[DFT (r2SCAN)] ThLa2 [P63mc]: magnetic moment = 0.00 Bohr magnetons per atom
[DFT (r2SCAN)] CdAgSr [Imm2]: magnetic moment = 0.00 Bohr magnetons per atom
[DFT (r2SCAN)] Na2SbAsTe4 [P1]: magnetic moment = 0.00 Bohr magnetons per atom
[DFT-LDA] Bi2YO4Cl [P4/mmm]: magnetic moment = 0.00 Bohr magnetons per atom
[DFT (r2SCAN)] cupric fluoride (CuF2) [Pbca]: magnetic moment = 0.00 Bohr magnetons per atom
[DFT (PBEsol)] ThCaB4C4 [P4/m]: magnetic moment = 0.00 Bohr magnetons per atom
[DFT (r2SCAN)] TiAs [P63/mmc]: magnetic moment = 0.00 Bohr magnetons per atom
[DFT (r2SCAN)] aluminium selenide (Al2Se3) [Cc]: magnetic moment = 0.00 Bohr magnetons per atom
[DFT (r2SCAN)] GaZr [I41/amd]: magnetic moment = 0.00 Bohr magnetons per atom
[vdW-DF3-opt2] TaSeS2 [P21/m]: magnetic moment = 0.00 Bohr magnetons per atom
[DFT (r2SCAN)] Sn3BaTe2S2 [Pm]: magnetic moment = 0.00 Bohr magnetons per atom
[r2SCAN+rVV10] TaSnAlSrO6 [R3m]: magnetic moment = 0.00 Bohr magnetons per atom
[r2SCAN+rVV10] Bi4Pd3K [P-3m1]: magnetic moment = 0.00 Bohr magnetons per atom
[DFT (r2SCAN)] MgCdS4C4N4 [Pc]: magnetic moment = 0.00 Bohr magnetons per atom
[r2SCAN+rVV10] CsIF2 [C2/m]: magnetic moment = 0.00 Bohr magnetons per atom
[DFT (r2SCAN)] AlRe2 [I4/mmm]: magnetic moment = 0.00 Bohr magnetons per atom